First-principles data

crystal; symmetry; functional; formation energy [eV/atom]
CaNiSi; Pnma; r²SCAN; -0.51
RbAgBi2O4; C2/m; r²SCAN; -1.13
SrLa4Ti4O15; P-3c1; PBEsol; -3.39
SbAsO4; Pnma; HSE06; -1.26